First-principles data

According to HSE06, CdTe4Tl2 (#122) has a calculated minimum direct energy gap of 0.34 eV. At the PBE level, Cr3FeS6 (#148) shows a calculated minimum direct energy gap of 0.29 eV. At the HSE06 level, CsTl4AlS4 (I-4) shows a calculated minimum direct energy gap of 2.68 eV. At the HSE06 level, Bi2K2NaTl (#72) shows a calculated minimum direct energy gap of 0.16 eV. According to HSEsol, ClCsGeI2 (#8) has a calculated minimum direct energy gap of 1.42 eV, a calculated density of 4.21 g/cm3 and an energy relative to competing phases of 5 meV atom⁻¹. According to HSE06, GeK2Li2S4 (#21) has a calculated minimum direct energy gap of 3.45 eV, a calculated density of 2.37 g/cm3 and an energy relative to competing phases of 28 meV atom⁻¹. According to HSE06, HgNa4P2 (#166) has a calculated minimum direct energy gap of 1.82 eV. At the HSE06 level, As2BrHg2P (#15) shows a calculated minimum direct energy gap of 2.05 eV. At the r2SCAN level, LiBiPd2O4 (P4/nmm) shows a calculated minimum direct energy gap of 1.14 eV. According to HSE06, RbBaPdS7 (Cm) has a calculated minimum direct energy gap of 1.96 eV. At the HSE06 level, YAgB4S8 (C2) shows a calculated minimum direct energy gap of 3.15 eV. At the HSE06 level, FeH2O2 (#164) shows a calculated minimum direct energy gap of 3.06 eV. According to r2SCAN+U, Cs7F11Mn2 (#65) has a calculated minimum direct energy gap of 4.28 eV. According to r2SCAN+D4, C8H20NCl5 (#111) has a calculated minimum direct energy gap of 2.16 eV. According to r2SCAN+U, CeNiCl6 (R-3) has a calculated minimum direct energy gap of 1.50 eV. According to HSE06, BCu3S3 (#161) has a calculated minimum direct energy gap of 2.17 eV, a calculated density of 4.11 g/cm3 and an energy relative to competing phases of 47 meV atom⁻¹. According to r2SCAN+D4, Cl7NP2 (#15) has a calculated minimum direct energy gap of 2.80 eV. According to HSEsol, Ba2LuO3F (P4/nmm) has a calculated minimum direct energy gap of 4.88 eV, a calculated density of 6.88 g/cm3 and an energy relative to competing phases of 28 meV atom⁻¹. According to HSE06, Al2CaO4 (#15) has a calculated minimum direct energy gap of 6.37 eV. According to HSE06+D3, CuI (#156) has a calculated minimum direct energy gap of 2.97 eV, a calculated density of 6.24 g/cm3 and an energy relative to competing phases of 5 meV atom⁻¹. Measurements on CuI (F-43m) find a density of 5.62 g/cm³ (288 to 298 K). Measurements on CuI (γ, zincblende, F-43m) find a band gap of 3.12 eV (0 K, direct). According to HSE06, α-AlHO2 has a calculated minimum direct energy gap of 7.68 eV. According to HSE06, C3Cl3N3O3 (#5) has a calculated minimum direct energy gap of 4.90 eV. According to HSE06, rhombohedral AgBiSe2 (R-3m) has a calculated minimum direct energy gap of 1.38 eV. According to r2SCAN, LiCuRe2O8 (F-43m) has a calculated minimum direct energy gap of 2.06 eV. At the r2SCAN level, B2F2O3Sr (#157) shows a calculated minimum direct energy gap of 8.21 eV. At the HSE06 level, Cs2MgO6Te2 (#5) shows a calculated minimum direct energy gap of 4.70 eV. At the HSE06 level, SSe5Zr2 (#2) shows a calculated minimum direct energy gap of 1.40 eV. According to r2SCAN+U, Fe4O11Sr4 (#139) has a calculated minimum direct energy gap of 1.28 eV. According to HSE06, BaFe2S3 (#63) has a calculated minimum direct energy gap of 2.27 eV. At the HSE06 level, Cu3S3Sb (#161) shows a calculated minimum direct energy gap of 2.34 eV, a calculated density of 4.93 g/cm3 and an energy relative to competing phases of 15 meV atom⁻¹. When Cu3S3Sb (I-43m) is measured, the band gap is 1.0 eV (approximate). When Cu3S3Sb (skinnerite, monoclinic, P21/c) is measured, the density is 5.07 g/cm³ (single crystal). At the HSE06 level, half-Heusler LuPtSb (#216) shows a calculated minimum direct energy gap of 0.42 eV. According to r2SCAN+rVV10, Br12Gd2Na3Rb3 (#1) has a calculated minimum direct energy gap of 3.66 eV.